Calculated properties

Task: estimate the transition-state theory on r2SCAN+rVV10 result for the reaction RuCp2 → C10H9Ru* + H* (by C-H scission; RuCp2 = bis(cyclopentadienyl)ruthenium) at a full inhibitor layer of butanethiol (bound by BuSH → C4H9S* + ½ H2; 5.7 per nm²) on clean (0001) surface of ruthenium (1.57 nm² slab cell, gas phase at 10 Pa) (remark: not checked against measurements; from a constrained structure, not a true saddle; the final products' energy is unknown; with estimated vibrations).
Answer: lg(r_net / s⁻¹) per site, competing pathways excluded, T = 150 °C -65.7, lg(r_net / s⁻¹) per site, competing pathways excluded, T = 250 °C -53.2 and lg(r_net / s⁻¹) per site, competing pathways excluded, T = 350 °C -44.7